Calculated properties

1. 3C-SiC in F-43m, Ni on Si's site, charge -1, 3 unpaired electrons, no free-carrier scattering, 1e20 defects/cm³: r2SCAN + T-matrix and Boltzmann transport (remark: this method missed its lab check on dopants that give free carriers; leaves out scattering by the defect's spin or reorientation) average mass-only phonon-defect scattering rate at 2 THz 0.085 ns⁻¹, average mass-only phonon-defect scattering rate at 3 THz 0.52 ns⁻¹, average mass-only phonon-defect scattering rate at 4 THz 2.2 ns⁻¹, average mass-only phonon-defect scattering rate at 6 THz 29 ns⁻¹, average mass-only phonon-defect scattering rate at 8 THz 110 ns⁻¹, average mass-only phonon-defect scattering rate at 12 THz 43 ns⁻¹
2. sapphire (alumina), Mo atom occupying an Al lattice site (MoAl), N_defect = 1e20 cm^-3, charge state +3, free-carrier scattering omitted: HSE06 (partly with r2SCAN force constants) + T-matrix and Boltzmann transport (remark: the same calculation in r2SCAN missed its lab check on dopants that give free carriers) average mass-only phonon-defect scattering rate at 2 THz 0.61 ns⁻¹, average mass-only phonon-defect scattering rate at 3 THz 4.7 ns⁻¹, average mass-only phonon-defect scattering rate at 4 THz 32 ns⁻¹, average mass-only phonon-defect scattering rate at 6 THz 190 ns⁻¹, average mass-only phonon-defect scattering rate at 8 THz 80 ns⁻¹, average mass-only phonon-defect scattering rate at 12 THz 41 ns⁻¹
3. zinc oxide, As atom occupying a Zn lattice site (AsZn), N_defect = 1e20 cm^-3, charge state +3, free-carrier scattering omitted: r2SCAN + T-matrix and Boltzmann transport (remark: this method missed its lab check on dopants that give free carriers) average mass-only phonon-defect scattering rate at 1.5 THz 0.023 ns⁻¹, average mass-only phonon-defect scattering rate at 2 THz 0.090 ns⁻¹, average mass-only phonon-defect scattering rate at 3 THz 1.3 ns⁻¹, average mass-only phonon-defect scattering rate at 4 THz 1.5 ns⁻¹
4. zinc-blende BP in F-43m, Sb on P's site, neutral, 1e20 defects/cm³: r2SCAN + T-matrix and Boltzmann transport (remark: this method missed its lab check) average mass-only phonon-defect scattering rate at 1.5 THz 0.35 ns⁻¹, average mass-only phonon-defect scattering rate at 2 THz 1.3 ns⁻¹, average mass-only phonon-defect scattering rate at 3 THz 11 ns⁻¹, average mass-only phonon-defect scattering rate at 4 THz 110 ns⁻¹, average mass-only phonon-defect scattering rate at 6 THz 170 ns⁻¹, average mass-only phonon-defect scattering rate at 8 THz 79 ns⁻¹
5. alpha-gallium oxide, Mo atom occupying a Ga lattice site (MoGa), N_defect = 1e20 cm^-3, charge state +3, free-carrier scattering omitted: PBEsol (partly with r2SCAN force constants) + T-matrix and Boltzmann transport (remark: the same calculation in r2SCAN missed its lab check on dopants that give free carriers; the change in the bonds probably reaches beyond the atoms calculated) average mass-only phonon-defect scattering rate at 1.5 THz 0.045 ns⁻¹, average mass-only phonon-defect scattering rate at 2 THz 0.17 ns⁻¹, average mass-only phonon-defect scattering rate at 3 THz 1.9 ns⁻¹, average mass-only phonon-defect scattering rate at 4 THz 11 ns⁻¹, average mass-only phonon-defect scattering rate at 6 THz 9.7 ns⁻¹, average mass-only phonon-defect scattering rate at 8 THz 9.7 ns⁻¹
6. MgO in Fm-3m, K on Mg's site, charge -1, no free-carrier scattering, 1e20 defects/cm³: HSE06 (partly with r2SCAN force constants) + T-matrix and Boltzmann transport (remark: the same calculation in r2SCAN missed its lab check on dopants that give free carriers) average mass-only phonon-defect scattering rate at 2 THz 0.037 ns⁻¹, average mass-only phonon-defect scattering rate at 3 THz 0.22 ns⁻¹, average mass-only phonon-defect scattering rate at 4 THz 0.91 ns⁻¹, average mass-only phonon-defect scattering rate at 6 THz 12 ns⁻¹, average mass-only phonon-defect scattering rate at 8 THz 47 ns⁻¹, average mass-only phonon-defect scattering rate at 12 THz 11 ns⁻¹
7. ZnInGaO4 in R3m, Er on Zn's site, ordered model, charge +1, no free-carrier scattering, 1e20 defects/cm³: r2SCAN + T-matrix and Boltzmann transport (remark: this method missed its lab check on dopants that give free carriers; the real, disordered material conducts heat much less well) average mass-only phonon-defect scattering rate at 0.5 THz 0.013 ns⁻¹, average mass-only phonon-defect scattering rate at 1 THz 0.27 ns⁻¹, average mass-only phonon-defect scattering rate at 1.5 THz 2.2 ns⁻¹, average mass-only phonon-defect scattering rate at 2 THz 23 ns⁻¹, average mass-only phonon-defect scattering rate at 3 THz 44 ns⁻¹, average mass-only phonon-defect scattering rate at 4 THz 43 ns⁻¹
8. aluminum nitride, Se atom occupying a N lattice site (SeN), N_defect = 1e20 cm^-3, charge state -1, free-carrier scattering omitted: HSE06 (partly with r2SCAN force constants) + T-matrix and Boltzmann transport (remark: the same calculation in r2SCAN missed its lab check on dopants that give free carriers) average mass-only phonon-defect scattering rate at 2 THz 0.82 ns⁻¹, average mass-only phonon-defect scattering rate at 3 THz 5.6 ns⁻¹, average mass-only phonon-defect scattering rate at 4 THz 30 ns⁻¹, average mass-only phonon-defect scattering rate at 6 THz 200 ns⁻¹, average mass-only phonon-defect scattering rate at 8 THz 60 ns⁻¹, average mass-only phonon-defect scattering rate at 12 THz 89 ns⁻¹
9. C in Fd-3m, Br on C's site, charge +1, no free-carrier scattering, 1e20 defects/cm³: HSE06 (partly with r2SCAN force constants) + T-matrix and Boltzmann transport (remark: the same calculation in r2SCAN missed its lab check on dopants that give free carriers; from a small supercell, whose images affect the defect strongly; the force constants are rough) average mass-only phonon-defect scattering rate at 4 THz 1.8 ns⁻¹, average mass-only phonon-defect scattering rate at 6 THz 17 ns⁻¹, average mass-only phonon-defect scattering rate at 8 THz 190 ns⁻¹, average mass-only phonon-defect scattering rate at 12 THz 210 ns⁻¹, average mass-only phonon-defect scattering rate at 16 THz 73 ns⁻¹, average mass-only phonon-defect scattering rate at 24 THz 75 ns⁻¹
10. zinc-blende aluminum phosphide, O atom occupying a P lattice site (OP), 1×10²⁰ cm⁻³ defects in the -1 charge state, O displaced from the lattice site on relaxation, without phonon–carrier scattering: r2SCAN + T-matrix and Boltzmann transport (remark: this method missed its lab check on dopants that give free carriers) average mass-only phonon-defect scattering rate at 1 THz 0.010 ns⁻¹, average mass-only phonon-defect scattering rate at 1.5 THz 0.053 ns⁻¹, average mass-only phonon-defect scattering rate at 2 THz 0.18 ns⁻¹, average mass-only phonon-defect scattering rate at 3 THz 1.2 ns⁻¹, average mass-only phonon-defect scattering rate at 4 THz 5.7 ns⁻¹, average mass-only phonon-defect scattering rate at 6 THz 15 ns⁻¹
11. BN in F-43m, Zn on B's site, charge -1, no free-carrier scattering, 1e20 defects/cm³: r2SCAN + T-matrix and Boltzmann transport (remark: this method missed its lab check on dopants that give free carriers) average mass-only phonon-defect scattering rate at 3 THz 0.52 ns⁻¹, average mass-only phonon-defect scattering rate at 4 THz 2.1 ns⁻¹, average mass-only phonon-defect scattering rate at 6 THz 22 ns⁻¹, average mass-only phonon-defect scattering rate at 8 THz 280 ns⁻¹, average mass-only phonon-defect scattering rate at 12 THz 120 ns⁻¹, average mass-only phonon-defect scattering rate at 16 THz 65 ns⁻¹
12. diamond cubic Si in Fd-3m, Pt on Si's site, charge +1, 1 unpaired electron, no free-carrier scattering, 1e20 defects/cm³: r2SCAN + T-matrix and Boltzmann transport (remark: this method missed its lab check on dopants that give free carriers; leaves out scattering by the defect's spin or reorientation; rough, as its electronic state depends on the k-points) average mass-only phonon-defect scattering rate at 1 THz 1.3 ns⁻¹, average mass-only phonon-defect scattering rate at 1.5 THz 12 ns⁻¹, average mass-only phonon-defect scattering rate at 2 THz 140 ns⁻¹, average mass-only phonon-defect scattering rate at 3 THz 160 ns⁻¹, average mass-only phonon-defect scattering rate at 4 THz 77 ns⁻¹, average mass-only phonon-defect scattering rate at 6 THz 74 ns⁻¹
13. wurtzite GaN in P63mc, P on N's site, neutral, 1e20 defects/cm³: r2SCAN + T-matrix and Boltzmann transport (remark: this method missed its lab check) average mass-only phonon-defect scattering rate at 1 THz 0.0026 ns⁻¹, average mass-only phonon-defect scattering rate at 1.5 THz 0.013 ns⁻¹, average mass-only phonon-defect scattering rate at 2 THz 0.043 ns⁻¹, average mass-only phonon-defect scattering rate at 3 THz 0.23 ns⁻¹, average mass-only phonon-defect scattering rate at 4 THz 1.0 ns⁻¹, average mass-only phonon-defect scattering rate at 6 THz 1.2 ns⁻¹